Computed values

Q: What does r²SCAN+D3(BJ) give for Hg3GeO4 (P1) (-1.5% biaxial strain in the (100) plane)?
A: The longest Ge–X distance (X = first-shell neighbor) is 1.779 Å and the out-of-plane strain normal to (100) is 1.415 %.

Task: estimate the DFT-r2SCAN result for TiPdGe (Pnma) (-1.5% biaxial strain in the (100) plane).
Answer: longest Ge–X distance (X = first-shell neighbor) 2.785 Å and out-of-plane strain normal to (100) 1.542 %

Q: What does DFT-r2SCAN give for TiSi2-type titanium digermanide?
A: The longest Ge–X distance (X = first-shell neighbor) is 2.911 Å.

Q: What does DFT-r2SCAN give for CaIrO3-type magnesium metagermanate (+1% isotropic strain within the (001) plane)?
A: The longest Ge–X distance (X = first-shell neighbor) is 1.923 Å and the out-of-plane strain normal to (001) is -0.400 %.

Task: estimate the DFT-r2SCAN result for YPtAlGe (Cmcm) (-1.5% biaxial strain in the (001) plane).
Answer: longest Ge–X distance (X = first-shell neighbor) 2.479 Å

Task: estimate the DFT-r2SCAN result for ZrTi$_3$Co$_2$Ni$_2$Ge$_4$ (Pm, monoclinic) (pressure: 4.5 GPa).
Answer: longest Ge–X distance (X = first-shell neighbor) 2.735 Å and volume change -2.471 %

Task: estimate the DFT-r2SCAN result for Ag$_2$Sn$_2$SiGeSe$_8$ (C2, monoclinic) (-2% isotropic strain within the (010) plane).
Answer: longest Ge–X distance (X = first-shell neighbor) 2.375 Å and out-of-plane strain normal to (010) 2.863 %

Task: estimate the DFT-PBEsol result for Ce3Pt4Ge2Si2 (Immm) (at 1.5 GPa).
Answer: longest Ge–X distance (X = first-shell neighbor) 2.458 Å and volume change -1.138 %